Calculated properties

At the DFT (PBEsol) level, C2NbTaW2 (Pm) shows a density of states within about 0.4 eV of the Fermi level of 0.381 states/eV per atom. According to rVV10, Se3Zr (P21/m) (under uniaxial strain of -1% in the [010] direction) (remark: doubtful: the gap is so narrow that the bands may be crossed or inverted) has a calculated smallest direct gap of 0.405 eV. At the HSE06 hybrid DFT level, half-Heusler CuMgBi (F-43m) shows a volume of 21.7 Å³ per atom. At the HSE06 hybrid DFT level, GaGeMn2 (I4mm) shows a density of states within about 0.2 eV of the Fermi level of 0.404 states/eV per atom, a spin polarisation near the Fermi level of -35.92 % and a largest spin moment on one atom of 4.176 μB. According to PET-MAD-S 1.6 (machine-learned potential), HfTi2Zn (P4/mmm) has a formation energy of -0.06 eV per atom. At the HSE06 hybrid DFT level, LiHgSeI (R3m) shows an electron effective mass of 0.09 electron masses. According to r2SCAN meta-GGA, CdMgO2 (I-42d) has an electron effective mass of 0.27 electron masses. At the r2SCAN meta-GGA level, MoN4Ti2V (P3m1) (in the Cr2MoVN4 lattice) shows a density of states within about 0.2 eV of the Fermi level of 0.613 states/eV per atom.